First-principles data

With r²SCAN, we obtain for cleavage through a sheet of Re on Cu sites in the (111) plane of Cu (Fm-3m) (4.52 Re per nm² or 1 per 4 primitive cells of the plane, neutral cell, cut between atomic planes 2.06 Å apart) a cohesive stress at a rigid separation of 0.25 Å of 21.6 GPa, a cohesive stress at a rigid separation of 0.45 Å of 25.1 GPa, a cohesive stress at a rigid separation of 0.65 Å of 23.9 GPa, a cohesive stress at a rigid separation of 0.9 Å of 19.7 GPa, a cohesive stress at a rigid separation of 1.4 Å of 11.3 GPa and a cohesive stress at a rigid separation of 2.2 Å of 4.05 GPa. With r²SCAN, we obtain for (111) cleavage with Si replacing Pt atoms at the fracture plane in Pt (Fm-3m) (3.72 Si per nm² or 1 per 4 primitive cells of the plane, neutral cell, cut between atomic planes 2.27 Å apart) (remark: a lower, probably false magnetic state was set aside) a cohesive stress at a rigid separation of 0.25 Å of 24.4 GPa, a cohesive stress at a rigid separation of 0.45 Å of 28.4 GPa, a cohesive stress at a rigid separation of 0.65 Å of 26.2 GPa, a cohesive stress at a rigid separation of 0.9 Å of 20.8 GPa, a cohesive stress at a rigid separation of 1.4 Å of 10.8 GPa and a cohesive stress at a rigid separation of 2.2 Å of 3.33 GPa. Calculations on (0001) cleavage with Pd replacing Co atoms at the fracture plane in Co (P6_3/mmc) (4.78 Pd per nm² or 1 per 4 primitive cells of the plane, neutral cell, cut between atomic planes 1.98 Å apart) with GGA-PBEsol yield a cohesive stress at a rigid separation of 2.2 Å of 5.43 GPa. Calculations on (110) cleavage of Ag (Fm-3m) (cut between atomic planes 1.45 Å apart) with r²SCAN yield a cohesive stress at a rigid separation of 0.15 Å of 6.65 GPa, a cohesive stress at a rigid separation of 0.3 Å of 10.1 GPa, a cohesive stress at a rigid separation of 0.45 Å of 11.7 GPa, a cohesive stress at a rigid separation of 0.6 Å of 12.2 GPa, a cohesive stress at a rigid separation of 0.8 Å of 11.9 GPa and a cohesive stress at a rigid separation of 1.05 Å of 10.6 GPa. Calculations on (10-10) cleavage with H occupying interstitial sites on the fracture plane in AlN (P6_3mc) (wurtzite structure, 1.62 H per nm² or 1 per 4 primitive cells of the plane, neutral cell, cut between atomic planes 1.79 Å apart, with Al and N outermost on both sides) with r²SCAN yield a cohesive stress at a rigid separation of 0.25 Å of 36.9 GPa, a cohesive stress at a rigid separation of 0.45 Å of 43.0 GPa, a cohesive stress at a rigid separation of 0.65 Å of 40.6 GPa, a cohesive stress at a rigid separation of 0.9 Å of 33.5 GPa, a cohesive stress at a rigid separation of 1.4 Å of 18.5 GPa and a cohesive stress at a rigid separation of 2.2 Å of 5.76 GPa. With r²SCAN, we obtain for cleavage on the (101) plane of In (I4/mmm) (body-centred tetragonal structure, cut between atomic planes 2.72 Å apart) (remark: in r2SCAN the structure is unstable, or nearly so, even before it's strained) a cohesive stress at a rigid separation of 0.15 Å of 2.31 GPa, a cohesive stress at a rigid separation of 0.3 Å of 3.64 GPa, a cohesive stress at a rigid separation of 0.45 Å of 4.16 GPa, a cohesive stress at a rigid separation of 0.56 Å of 4.22 GPa, a cohesive stress at a rigid separation of 0.6 Å of 4.25 GPa and a cohesive stress at a rigid separation of 0.8 Å of 3.98 GPa. With r²SCAN, we obtain for (111) cleavage with Sn replacing Si atoms at the fracture plane in Si (Fd-3m) (1.95 Sn per nm² or 1 per 4 primitive cells of the plane, neutral cell, cut between atomic planes 2.36 Å apart) a cohesive stress at a rigid separation of 2.2 Å of 2.62 GPa. With r²SCAN, we obtain for (310) cleavage of Ir (Fm-3m) (cut between atomic planes 0.61 Å apart) a cohesive stress at a rigid separation of 1.05 Å of 33.8 GPa, a cohesive stress at a rigid separation of 1.4 Å of 26.3 GPa, a cohesive stress at a rigid separation of 1.9 Å of 16.3 GPa, a cohesive stress at a rigid separation of 2.6 Å of 7.01 GPa and a cohesive stress at a rigid separation of 3.6 Å of 1.75 GPa.